DFT results

With HSE06, we obtain for the (100) surface of IrRh2Co4 (space group C2/m) (12.7 Å film) (remark: doubtful: it includes the strain energy of another functional's geometry) an E_surf of 1.9 J/m².